Computed values

## Al₅P₂Sb₃ in R3m, no. 160
rMS-RPBEl results
hole mass (harmonic mean over directions): 0.263 m_e